Calculated properties

Calculations on Mg on Si's site next to P on C's site in 4H-SiC (space group P63mc) (on the quasi-cubic site of C and the quasi-cubic site of Si, net spin 2 μB at charge +1 and 1 μB at charge 0) with HISS (remark: the spin is unsure; such barriers missed their lab check, and real ones can be far lower) yield a Marcus capture barrier (hole capture at charge 0) of 0.03 eV.
Calculations on the Vac_Ti defect in anatase (titanium dioxide) (μ_tot(q = -1) = 1 μB, μ_tot(q = -2) = 0 μB, q = -1 in a metastable atomic configuration) with HISS (remark: one charge is never the lowest (negative U); the host also self-traps holes; such barriers missed their lab check, and real ones can be far lower) yield a Marcus capture barrier (hole capture at charge -2) of 0.02 eV.